At the HSE06 level, La4Ni3Sb8 (Fmm2, No. 42) shows a near-Fermi-level density of states (DOS, window half-width ≈ 0.4 eV) of 0.390 states/eV per atom.

At the HSE06 level, Zr2TaWC4 (P2/m, No. 10) shows a near-Fermi-level density of states (DOS, window half-width ≈ 0.4 eV) of 0.249 states/eV per atom.

According to HSE06, PtAu (R-3m, No. 166) has a near-Fermi-level density of states (DOS, window half-width ≈ 0.4 eV) of 0.416 states/eV per atom.

At the PBEsol level, ordered Ga0.5Al0.5Bi (R3m, No. 160) shows a near-Fermi-level density of states (DOS, window half-width ≈ 0.4 eV) of 0.113 states/eV per atom.

According to HSE06, a neutral Mg-on-La antisite in MgLa2Sn9 (P4/mmm) (24-atom cell) has a near-Fermi-level density of states (DOS, window half-width ≈ 0.4 eV) of 0.409 states/eV per atom.

According to MS-B86bl, ordered Nb2CSi0.5Sn0.5 (P-6m2, No. 187) has a near-Fermi-level density of states (DOS, window half-width ≈ 0.4 eV) of 0.461 states/eV per atom.

According to PBEsol, LaNi2Si2 (P4/nmm, No. 129) has a near-Fermi-level density of states (DOS, window half-width ≈ 0.4 eV) of 0.642 states/eV per atom.

According to HSE06, the neutral C interstitial (C_i) in Nb11W5 (Pm-3m, No. 221) (periodic cell with 32 atoms) has a near-Fermi-level density of states (DOS, window half-width ≈ 0.4 eV) of 0.761 states/eV per atom.

At the AM05 level, Zr4V2C3N3 (P3m1, No. 156) shows a near-Fermi-level density of states (DOS, window half-width ≈ 0.4 eV) of 0.480 states/eV per atom, a spin polarization near the Fermi level of 16.59 % and a maximum spin magnetic moment on a single atom of 0.802 μB.

At the MVS level, As substituting for Se (site 2 of 4) in TiMo3Se8 (P-6m2) (1 in 24) shows a near-Fermi-level density of states (DOS, window half-width ≈ 0.4 eV) of 0.248 states/eV per atom.

At the LDA level, tetragonal YC2 shows a near-Fermi-level density of states (DOS, window half-width ≈ 0.4 eV) of 0.267 states/eV per atom.

At the PBEsol level, a neutral Al vacancy in Sc2Ga2Al (P4/mbm) (30-atom cell) shows a near-Fermi-level density of states (DOS, window half-width ≈ 0.4 eV) of 0.541 states/eV per atom.

At the HISS level, a neutral La-site vacancy (VLa) in LaNiAl4Ge2 (R-3m, No. 166) (periodic cell with 32 atoms) shows a near-Fermi-level density of states (DOS, window half-width ≈ 0.4 eV) of 0.259 states/eV per atom.

According to LDA, the neutral O interstitial (O_i) in ordered W0.625Mo0.375 (Pmm2, No. 25) (periodic cell with 32 atoms) has a near-Fermi-level density of states (DOS, window half-width ≈ 0.4 eV) of 0.575 states/eV per atom.

At the r²SCAN level, Ta on the Mo site (TaMo) (15-fold site) in Mo3NiB3 (Cmcm, No. 63) (1 in every 18 substituted) shows a near-Fermi-level density of states (DOS, window half-width ≈ 0.4 eV) of 0.355 states/eV per atom.

At the HSEsol level, ordered Sr0.5Ca0.5NbO3 (I-42m, No. 121) shows a near-Fermi-level density of states (DOS, window half-width ≈ 0.4 eV) of 0.228 states/eV per atom.